At the r²SCAN+rVV10 level, the reaction O-Mg(C5H5)* + H2O2 → O-Mg(OOH)* + CpH (co-reactant's ligand exchange; following O-H* + MgCp2 → O-Mg(C5H5)* + CpH; the grafted Mg is bonded to one O and one OH of the surface) on α-cristobalite SiO<sub>2</sub>(101) slab with 4.9 single Si–OH groups per square nanometer of surface (1.63 nm² cell) (remark: this method missed its lab check on barriers; a lower path may exist) shows an activation barrier (from the adsorbed state) of 0.44 eV, a transition-state energy (relative to the separated reactants) of -0.53 eV, a reverse barrier (from the adsorbed products) of 0.45 eV and an overall barrier (largest rise from any state to a later one, desorption included) of 0.74 eV.
At the HSE06-D3(BJ)//r²SCAN+rVV10 level, the reaction CH3* + H* → CH4(g) (recombinative desorption) at facing atoms of two dimer rows (Si-CH3 and Ge-H) on otherwise clean Si(001)-2×1 (2.36 nm² cell) (remark: r2SCAN+rVV10 missed its lab check on barriers; a bare dimer is flat rather than buckled in some state; a spin crossing wasn't calculated) shows an activation barrier of 2.72 eV.
At the rev-vdW-DF2//r²SCAN+rVV10 level, the etch step (*Si)2(*SiH)Si• + NF3(g) → (*Si)2(*SiH)SiF + NF2(g) (the dangling bond taking F from NF3) on H-terminated Si(100)-(2×1) (one H per dimer atom) (1.18 nm² cell) (remark: r2SCAN+rVV10 missed its lab check on barriers; semilocal DFT tends to lower or remove radicals' barriers) shows an activation barrier (from the adsorbed state) of 0.02 eV, a transition-state energy (relative to the separated reactants) of -0.12 eV, a reverse barrier (from the adsorbed products) of 3.04 eV and an overall barrier (largest rise from any state to a later one, desorption included) of 0.13 eV.
According to HSE06-D3(BJ)//r²SCAN+rVV10, the ligand transfer F* + SiBr4 → Br* + SiFBr3, which hands Br to a top Al atom (originally bonded to 3 O and 3 F) on fluorinated α-Al2O3(0001), with 15.3 F per nm² (1.37 nm² cell) (remark: r2SCAN+rVV10 missed its lab check on barriers; a higher saddle may lie on the way; a surface atom is also pulled from its site) has an activation barrier (from the adsorbed state) of 3.27 eV, a transition-state energy (relative to the separated reactants) of 2.71 eV, a reverse barrier (from the adsorbed products) of 0.98 eV and an overall barrier (largest rise from any state to a later one, desorption included) of 3.27 eV.